Within PBE+D3(BJ), a neutral Ga vacancy in GaAl2PAs2 (P3m1) (24-atom cell) (remark: doubtful: the moment doesn't fit the electron count, so bands are partly filled on this k-mesh) is found to have a net spin moment of the cell of 0.762 μB and a largest spin moment on one atom of 0.396 μB.

AgGaBr4 (Cmcm) was studied in MACE-MPA-0+D3(BJ) (machine-learned potential), where its highest zone-centre vibration of the computed cell equals 261.1 cm⁻¹.

the pyrite-type NiP2(001) surface (5.4 Å thick film) was studied in WC, where its electron affinity equals 4.9 eV.

Within PET-MAD-S 1.6+D3(BJ) (machine-learned potential), the (100) surface of monoclinic AlGaO3 (C2/m) (5.2 Å film) is found to have a surface energy of 1.1 J/m2.

Within DFT (PBEsol), TiVSi2 (Cmmm) is found to have a bulk modulus of 160 GPa.

Within rev-vdW-DF2, Ge substituting for Si (next to 6 Co, 1 Rh and 6 Si) in RhCo3Si4 (R3) (1 in 16) (remark: doubtful: it includes the strain energy of another functional's geometry) is found to have a substitution energy of 0.9 eV.

Within DFT (PBEsol), the (110) surface of CoNiAl2 (P4/mmm) (6.0 Å film) is found to have a mean distance to the nearest neighbour of 2.420 Å, a distance between the film's outermost nuclei of 4.197 Å and a shortest distance between two atoms of 2.376 Å.

A (10-10)-cut slab of ordered W0.5Mo0.5Ge (slab thickness of about 8 Å) was studied in DFT (PBEsol), where its density of states within about 0.2 eV of the Fermi level equals 0.719 states/eV per atom.

Within r2SCAN meta-GGA, Ac3In (P6_3/mmc) is found to have a density of states within about 0.4 eV of the Fermi level of 1.067 states/eV per atom.

A (010)-cut slab of PtNiGeSi (around 12 angstroms thick, outermost platinum swapped out for palladium) was studied in r2SCAN meta-GGA, where its density of states at the Fermi level equals 0.413 states/eV per atom.

Within DFT (PBEsol), the orthorhombic PtSi(001) surface (11.9 Å thick film) is found to have a mean distance to the nearest neighbour of 2.405 Å, a distance between the film's outermost nuclei of 10.82 Å and a shortest distance between two atoms of 2.367 Å.

Within DFT-LDA, Ge substituting for Ga (site 3 of 4) in Ga4TeSe2S (P3m1) (1 in 16) (remark: doubtful) is found to have a net spin moment of the cell of 0.000 μB and a largest spin moment on one atom of 0.000 μB.